Simulation summary

monoclinic Pb2Te3 (C2/c)
functional: r2SCAN+rVV10
static k value: 77

rhombohedral CrSi12As6 (R-3)
functional: r2SCAN meta-GGA
K_0: 48 GPa